Dy2O3 (Ia-3), Se on O's site by r2SCAN meta-GGA -> distance from the Se atom to its nearest neighbour, O (charge +6) 1.72 Å, displacement of the Se atom from the lattice site (charge +6) 2.40 Å, distance from the Se atom to its nearest neighbour, O (charge +4) 1.79 Å, displacement of the Se atom from the lattice site (charge +4) 2.03 Å, distance from the Se atom to its nearest neighbour, O (charge +2) 1.89 Å, displacement of the Se atom from the lattice site (charge +2) 1.35 Å
rhombohedral BaTiO3 (R3m, rhombohedral), Se substituting for O (Se_O) by HSE06 hybrid DFT -> distance from the Se atom to its nearest neighbour, O (charge +4) 1.76 Å, displacement of the Se atom from the lattice site (charge +4) 1.03 Å, distance from the Se atom to its nearest neighbour, O (charge +2) 1.86 Å, displacement of the Se atom from the lattice site (charge +2) 0.26 Å, distance from the Se atom to its nearest neighbour, Ti (charge 0) 2.35 Å, displacement of the Se atom from the lattice site (charge 0) 0.08 Å